Calculated properties

Formula; Space group; System; Method; Remark; Result
reduced-density amorphous InGaZnO4 (ρ = 5.53 g cm⁻³); -; "O atom (bonded to 1 In, 1 Ga and 2 Zn; 2.55 Å from the defect) at interstitial H (charge -1; as H on metal; nearest metals Zn at 1.7 Å, Zn at 1.9 Å, Zn at 2.1 Å, Ga at 2.7 Å and Zn at 2.7 Å)"; LAK on r2SCAN geometries; "such values missed their lab check; a learned potential made the glass; usually not the lowest form at this charge"; ¹⁷O QCC (C_Q) -3.74 MHz
surface-fluorinated rutile-type SnO2(110) with an areal F density of 9.3 nm⁻²; -; reaction SnH* + F* + SiH4(g) → SnH2* + SiH3F(g) at a top Sn atom (originally bonded to 5 O and 1 F), 1.29 nm² cell; HSE06-D3(BJ)//r2SCAN+rVV10; "not checked against measurements; a state may be metastable; sensitive to the slab's thickness"; reaction energy of the ligand's uptake 1.25 eV
Cu4KSb2; #166; r2SCAN structure; r2SCAN; -; average Fermi velocity 8.38 ×10⁵ m/s
reaction PhEt* + O* → cyclo[C(CHCH3)CHCHCHCHCH]* + OH* on Mo(321); -; PhEt: ethylbenzene; rev-vdW-DF2; this method missed its lab check; E_act vs. separately adsorbed reactants 1.14 eV